When a (010)-oriented W3MoSi8 surface (space group #71) (3.9 Å thick film) is calculated with r2SCAN, the work function is 4.58 eV.